Computed values

hexagonal Gd-Cu-Cd compound GdCuCd (10-10) in No. 189 (12.8 Å film) was studied in HSE06 hybrid DFT, where its electron work function equals 3.2 eV.

Within HSE06 hybrid DFT, the (11-20) surface of TiRhZn in P-3m1 (6.5 Å film) (remark: doubtful: it includes the strain energy of another functional's geometry) is found to have a specific surface energy of 1.8 J/m².